First-principles data

Formula  Space group  System  Method  Electron affinity [eV]
(011) monoclinic SrBON surface  P2$_{1}$/c, #14  top layer SrN, then SrO, from the bulk band edges  r2SCAN  -0.12